DFT results

Q: What does r²SCANh give for Bi17In7O36 (P1) (spin-paired calculation)?
A: The density is 8.40 g/cm³.

Q: What does HSE06+D3 give for MgHg2Te3 (Cc)?
A: The formation energy is -0.44 eV per atom.

Q: What does r²SCAN+rVV10 give for GaAl3As4 (I-42m)?
A: The shear modulus is 45 GPa and the Young's modulus is 113 GPa.

In experiments on Hf (P63/mmc), the shear modulus is 56 GPa (hcp, polycrystal, 298 K) and the Young's modulus is 136.31 GPa (294 K).
Q: What does DFT-PBEsol give for hcp Hf (P63/mmc)?
A: The shear modulus is 56 GPa and the Young's modulus is 145 GPa.

Q: What does DFT-r2SCAN give for Al48Ge11SiO96 (C2/m)?
A: The formation energy is -2.98 eV per atom.

Q: What does DFT-r2SCAN give for Y4MgPd (F-43m)?
A: The volume is 27.9 Å³ per atom.

Task: estimate the DFT-r2SCAN result for Cu11Ga3 (Amm2).
Answer: formation energy -0.09 eV per atom

Q: What does r²SCANh give for Ca3SnTe4 (R-3m)?
A: The net magnetic moment is 0.00 μB per atom.

Q: What does DFT-r2SCAN give for Ba3Sc2TiO8 (C2/m) (spin-paired calculation)?
A: The volume is 14.8 Å³ per atom.

Q: What does DFT-HSE06 give for AgZn2GaSe4 (I-42m)?
A: The calculated least direct gap is 1.89 eV and the calculated band gap with spin-orbit coupling is 1.79 eV.

Q: What does the RPA on the rivals' mixture (on r²SCAN's orbitals) give for WNiP (P-62m)?
A: The energy above the rivals' mixture by the RPA is 13 meV per atom.

Q: What does DFT-r2SCAN give for Cd4ZnS5 (I-4)?
A: The binding energy of a hydrogen-like donor is 29.4 meV, the orbital radius of a hydrogen-like donor is 26.9 Å and the static permittivity that screens a point charge is 9.0.

Task: estimate the DFT-HSE06 result for YSc3O6 (P21/m).
Answer: net magnetic moment 0.00 μB per atom

Task: estimate the r²SCAN+rVV10 result for TaTe3 (Cmcm).
Answer: volume 26.9 Å³ per atom

Task: estimate the RPBE result for the (100) face of A15 Zr3Sn.
Answer: adsorption energy of whole CO2 in RPBE -2.23 eV

Task: estimate the DFT-HSE06 result for Ca3ZnMnO6 (R-3c).
Answer: calculated least direct gap 4.36 eV